Calculated properties

r2SCAN gives a TaNi3/4H-SiC (000-1) Schottky junction an interface energy of 1.48 J/m².
r2SCAN predicts that Sn4As3 on GaN(000-1) has an interface energy of 1.71 J/m².